ISbSnTe2 in P321; r²SCAN+rVV10; enthalpy of formation -0.26 eV atom⁻¹
Cu2BeSiTe4 in Pc; r2SCAN meta-GGA; enthalpy of formation -0.20 eV atom⁻¹
alpha-Al2BaGe2; r²SCAN+rVV10; enthalpy of formation -0.51 eV atom⁻¹
Nb3O10Sr2Tl in P4/mmm; r²SCANh; enthalpy of formation -2.93 eV atom⁻¹
Sr4AgTa3O12 in P21/c; r2SCAN meta-GGA; enthalpy of formation -2.99 eV atom⁻¹
HgSe26Sn13 in R-3; r²SCAN+rVV10; enthalpy of formation -0.43 eV atom⁻¹
Ti3B4Bi2 in Immm; r²SCAN+rVV10; enthalpy of formation -0.68 eV atom⁻¹
Ba3Ir2Mg in Fd-3m; r²SCAN+rVV10; enthalpy of formation -0.01 eV atom⁻¹
KO4YZr in Pbcm; r2SCAN meta-GGA; enthalpy of formation -3.33 eV atom⁻¹
AuBaC6 in R3m; r²SCAN+rVV10; enthalpy of formation -0.21 eV atom⁻¹
Pt5Si4 in I4/m; r2SCAN meta-GGA; enthalpy of formation -0.57 eV atom⁻¹
Al2InRh3 in P4/mmm; r2SCAN meta-GGA; enthalpy of formation -0.94 eV atom⁻¹
W2Te2SeS in P-1; r²SCAN+rVV10; enthalpy of formation -0.33 eV atom⁻¹
Bi7Te9Y8 in P-4m2; r²SCAN+rVV10; enthalpy of formation -1.23 eV atom⁻¹
GeLiSSe in P-1; r²SCAN+D4; enthalpy of formation -0.78 eV atom⁻¹
Ba2FeS4 in P21/m; r²SCAN+rVV10; enthalpy of formation -1.63 eV atom⁻¹